First-principles data

According to r2SCAN+rVV10, a loss peak (mostly the Si-H stretch of SiH bonded to three Si; the lower in wavenumber of 2 such) in the infrared difference spectrum (after less before, reacting groups only, field normal to the surface, 20 cm-1 line width) of the step SiH2Cl* → SiH* + HCl(g) (at two bonded surface atoms (Si-SiH2Cl and Si-H)) on Si(110) covered with hydrogen except at the reacting site (1.3 nm² cell) (remark: the product may have lower forms) has a harmonic wavenumber of 2129 cm-1.
According to rev-vdW-DF2, the band of the O-H stretch of hydrogen-bonded OH bonded to Si (one mode per cell) at the reacting site after the step O-H* + Ru(EtCp)(dmpd) → O-Ru(EtCp)* + Hdmpd (dmpd = 2,4-dimethylpentadienyl) on hydroxylated α-cristobalite SiO2(101) (single silanols, 4.9 OH/nm²) (1.6 nm² cell) (remark: such values missed their lab check in r2SCAN+rVV10; the product may have lower forms) has a harmonic wavenumber of 3341 cm-1.